First-principles data

Within r2SCAN, CuAl (space group P-6m2) is found to have a DOS within ~0.4 eV of EF of 0.231 states/eV per atom.
the (100) alpha-rubidium tetrafluoroaluminate surface (space group P4/mbm) (7.8 Å thick layer) was studied in PBE, where its avg. NN distance rNN equals 1.975 angstrom, its film thickness measured between the outermost atomic centers equals 7.356 angstrom and its shortest nearest-neighbor distance equals 1.751 angstrom.
the (100) AsCuSiZr surface (space group P4/nmm) (5.5 Å thick layer) was studied in PBEsol, where its avg. NN distance rNN equals 2.516 angstrom, its film thickness measured between the outermost atomic centers equals 3.980 angstrom and its shortest nearest-neighbor distance equals 2.407 angstrom.
Within rev-vdW-DF2, HfPtSe4 (space group P-3m1) (remark: doubtful: the average over energy may be far from the value at the Fermi level itself, and can even change the other way) is found to have a DOS within ~0.4 eV of EF of 0.134 states/eV per atom.
Within PBE, a neutral Ga vacancy (site 2 of 6) in Ga3As2Sb (space group P3m1) (36-atom cell, from the pure elements) is found to have an energy of formation of 1.78 eV.
Within PBE, a neutral Mg-on-Cd antisite in MgCdTe2 (space group R3m) (28-atom cell) is found to have a mean outward displacement of first-shell atoms from the defect site of -0.044 angstrom and a largest atomic shift in the host crystal of 0.045 angstrom.
Within r2SCAN+rVV10, the (110) Heusler MnNi2Sn surface (6.3 Å thick layer) is found to have a net magnetic moment μ of 1.19 μ_B/atom.
Within PBEsol, ordered In0.2Ga0.6Al0.2As (space group Imm2) is found to have a compression modulus of 67 GPa.
the (010) ordered CuCl0.5Br0.5 surface (space group Pmc21) (13.2 Å thick layer) was studied in LDA, where its IP equals 5.38 eV.
the (100) ordered Hf0.5Ti0.5O2 surface (space group Pmn21) (3.9 Å thick layer) was studied in PBE, where its calculated band gap Eg equals 4.24 eV. Experiment gives Hf0.5Ti0.5O2 (orthorhombic, Pbcn) an optical gap of 3.42 eV (film, as deposited, indirect allowed transition, XPS Hf:Ti 0.48:0.52, optical absorption).
the (001) NiPdSi2 surface (space group P21/m) (17.8 Å thick layer) was studied in r2SCAN, where its surface energy per unit area equals 1.80 J/m^2.
A neutral B vacancy in AlBN2 (space group Cm) (32-atom cell, from the pure elements) was studied in SevenNet-l3i5 (machine-learned potential) (remark: doubtful: it includes the strain energy of another functional's geometry), where its energy of formation equals 6.36 eV.